Computed values

PBEsol+D3(BJ) run on tetragonal NaCuC2(110) surface (P4/mmm), 15.8 Å film finished: ionization energy = 5.25 eV